Calculations on the TiBa2Se4(001) surface (P21/m) (outermost layer Ba, subsurface Se, from the bulk band edges) with DFT-HSE06 yield an E_vac − E_VBM of 4.65 eV.
Calculations on a lithium antisite on the aluminum site (Li_{Al}) in alpha-AlLi5O4 with r2SCAN with HSE06 band edges (remark: further charges may be stable) yield a (-1/-2) CTL above the VBM of 3.42 eV and a (-1/-2) CTL below the CBM of 3.21 eV.
Calculations on Mg on Si's site next to interstitial Li in alpha-quartz SiO2 (P3221) with DFT-r2SCAN (remark: the host may rearrange around Mg_Si–Li_i(+2); the host may rearrange around Mg_Si(+1); a lower state of Mg_Si(+1) may be missing) yield a binding energy for (Mg_{Si}–Li_{i})^{+2} formed from Mg_{Si}^{+1} + Li_{i}^{+1} (positive means attraction) of -0.03 eV.
Calculations on C on Al's site next to Cl on O's site in α-Al2O3 (R-3c) with DFT-HSE06 (remark: C_Al–Cl_O(-2) can rearrange into a lower defect; C_Al–Cl_O(-2) has rearranged away from the named sites; C_Al–Cl_O can rearrange into a lower defect) yield a (0/-2) CTL above the VBM of 5.34 eV and a (0/-2) CTL below the CBM of 2.76 eV.
Calculations on the AlGd2Ge2(001) surface (C2/c) (outermost layer half a layer of Al, subsurface Gd) with DFT-r2SCAN yield an electron work function of 3.25 eV.
With r2SCAN with HSE06 band edges, we obtain for Ca vacancy in Ba3Ca2Si2N6 (C2/c) a zero-phonon line energy E_ZPL for capture of an electron by the defect with charge -1 of 1.70 eV, a relaxation energy E_rel (electron capture, initial charge -1) of 0.38 eV, a ⟨ħω⟩ (e⁻ capture, initial q = -1) of 62 meV, a lower limit of the Huang-Rhys parameter for electron capture at q = -1 of 6.2, a classical electron capture barrier ΔEb (initial charge -1) of 1.13 eV and a luminescence peak if a centre of charge -1 captures an electron radiatively of 1.32 eV.
With r2SCAN with HSE06 band edges, we obtain for a substitutional sodium impurity at the calcium site (Na_{Ca}) in Li4CaB2O6 (Pnnm) (remark: further charges may be stable) a 300 K emission peak width (FWHM) for capture of a CBM electron by the 0 charge state of 0.89 eV.
Calculations on the lithium vacancy (V_{Li}) in SmLi3Sb2 (P-3m1) (crystallographic site 1a located at 0, 0, 0) with DFT-HSE06 (remark: 4f levels left out) yield an acceptor ionization energy (0/-1) of 0.00 eV and a (0/-1) CTL below the CBM of 0.07 eV.
With r2SCAN+rVV10, we obtain for the (10-10) surface of BaTaSe3 (P63/mmc) (ending in Se over Ba) an outward relaxation of surface Se atoms relative to the slab center of 0.02 angstrom.
With r2SCAN+U, we obtain for the NiP4O11(100) surface (P21/c) (outermost layer O, subsurface P) a μ_loc (topmost Ni atoms) of 1.73 μ_B.
Calculations on Mn on Ga's site next to interstitial F in wurtzite GaN (P63mc) with DFT-HSE06 (remark: Mn_Ga–F_i can rearrange into a lower defect; F_i can rearrange into a lower defect) yield a binding energy for EF at the VBM (positive means attraction) of 0.07 eV, a binding energy for EF at midgap (positive means attraction) of 1.12 eV, a binding energy for EF at the CBM (positive means attraction) of -0.26 eV and a binding energy for neutral pair from neutral constituents (positive means attraction) of 1.53 eV.
With DFT-r2SCAN, we obtain for the Mo3W8Ta(20-1) surface (C2/m) (outermost layer Mo, subsurface Ta and, on the other side, outermost layer W, subsurface W, W, W, Mo and W) an average surface energy of the two slab faces of 3.93 J m-2 and a half the trace of the mean surface stress tensor (tensile positive) of 3.1 N/m.